Calculated properties

[DFT (PBEsol)] AlCMoTi in P-3m1, trigonal, 4 GPa: lattice parameter a = 2.996 angstrom, c = 13.36 angstrom, mass density = 5.845 g/cm³, mean distance to the closest neighbouring atom = 2.248 angstrom, minimum first-shell distance around Ti = 2.075 angstrom, first-shell Ti bond distance (max.) = 2.075 angstrom
[DFT (PBE)] B3N2P2Sb in Pm, monoclinic, 20 GPa: electronic density of states near the Fermi level (within about 0.2 eV) = 0.185 states/eV per atom